Simulation summary

crystal  space group  method  remark  result
monoclinic ditungsten trinitride  Cm  r2SCAN meta-GGA  -  cell volume per atom 10.9 A^3/atom
tetragonal Sm₁₀Te₁₉  P4₂/n  HSE06 hybrid DFT  4f levels left out  computed bandgap energy 0.14 eV